First-principles data

SrCaIr3O8 (space group R3m) by optB86b-vdW (remark: doubtful: it includes the strain energy of another functional's geometry) -> ΔH_mix relative to Ca2Ir3O8 (R-3m) and Sr2Ir3O8 (R-3m) 3.632 meV/atom
Cu2BiSbS4 (space group Pmn21) by r²SCAN -> average volume per atom 21 Å³/atom
NbW2 (space group Fmmm), (100) surface, 8.0 Å film by vdW-DF-cx (remark: doubtful: it includes the strain energy of another functional's geometry) -> surface formation energy 3.9 J/m^2
WN (space group P3m1), neutral vacant N site (VN), +1% biaxial (0001) strain, 36-atom supercell, W-rich conditions by PBE (remark: doubtful: it includes the strain energy of another functional's geometry) -> defect formation energy -0.7 eV
zinc-blende GaSb (space group F-43m), (110) surface, 12.8 Å film by SCAN -> ionisation energy 4.6 eV [experiment: ionisation energy = 4.76 eV (single crystal, (110) face, photoelectric threshold)]
GeSe2 (space group Fdd2), (100)-oriented surface, film thickness 9.8 Å by PBE -> ionisation energy 5.5 eV
Sc3BiO6 (space group R3) by PBEsol -> unit-cell parameter a 5.499 Å, lattice constant c 14.35 Å
LiBaGaP2 (space group I-4m2) by PBE+D3 -> mh* (harmonic average over directions) 0.247 m_e
Ga3As2Sb (space group I-4m2), Zn substituting for Ga (next to 4 As), 1 in 15 by PW91 (remark: doubtful: it includes the strain energy of another functional's geometry) -> substitution energy E_sub 0.4 eV
InAl5N6 (space group P3m1), C at the N position (CN) (site 4 of 6), x_C = 16.7% by PBEsol -> unit-cell parameter a 3.177 Å, lattice constant c 15.87 Å, doped-site bond distance d_avg, averaged over the 4 nearest neighbours 2.013 Å, ΔV_atom/V_atom 2.835 %
GaBP2 (space group P3m1), (11-20)-oriented surface, film thickness 3.5 Å by HSE06 -> CBM depth below vacuum 4.1 eV
MnBi (space group P63/mmc), (11-20) surface, 4.1 Å film by PBEsol -> density of states within about 0.2 eV of the Fermi energy 0.619 states/eV per atom, electron spin polarization in an energy window around EF -10.43 %, maximum spin magnetic moment on a single atom 3.262 μB
Cs2PbSnICl5 (space group Pmmm) by PBE -> formation energy from the elements -1.4 eV/atom
AlB2N3 (space group Imm2), (100) surface, 4.1 Å film by LDA (remark: doubtful: it includes the strain energy of another functional's geometry) -> surface formation energy 2.5 J/m^2
Ga4ScAl3O12 (space group P1) by PBEsol -> mass per unit volume 4.753 g/cm3, mean distance to the closest neighbouring atom 1.836 Å, unit-cell parameter a 6.069 Å, unit cell dimension b 6.319 Å, lattice constant c 6.509 Å, average distance d_avg from Al to the 4 nearest atoms 1.831 Å
tetragonal SiS2 (space group I-42d), (110) surface, 8.0 Å film by PBE+D3(BJ) -> ionisation energy 6.8 eV
MoSSe (space group P3m1), neutral vacant Se site (VSe) (site 1 of 4), 36-atom cell, chemical potentials of the pure elements by MACE-MPA-0+D3(BJ) (machine-learned potential) -> defect formation energy 2.6 eV
B20 NiSi (space group P2_13), (001)-oriented surface, film thickness 8.9 Å by LDA -> density of states within about 0.2 eV of the Fermi energy 0.318 states/eV per atom
δ′-LiAl3 (space group Pm-3m), (311) surface, 12.1 Å film by r²SCAN -> surface formation energy 1.0 J/m^2
HfTaSe4 (space group P-3m1), As at the Se position (AsSe) (next to 3 Hf), sublattice concentration 1/16 by r²SCAN+D3(BJ) -> substitution energy E_sub 2.0 eV
TiGeO4 (space group Cmmm), (010) surface, 6.4 Å film by LDA (remark: doubtful: it includes the strain energy of another functional's geometry) -> surface formation energy 1.0 J/m^2
La, (0001) film, thickness ≈ 9 Å, Ca substituted for the outermost La by rSCAN (remark: doubtful: the average over energy may be far from the value at the Fermi level itself, and can even change the other way) -> density of states within about 0.2 eV of the Fermi energy 2.260 states/eV per atom
NaLaAg2Zn2 (space group Cm) by PET-OMAD-S (machine-learned potential) -> modulus of rigidity (Hill average) 16.24 GPa, Young's modulus (Voigt–Reuss–Hill average) 44.24 GPa
ordered In0.5GaAl0.5S3 (space group R3) by PBEsol -> average volume per atom 19 Å³/atom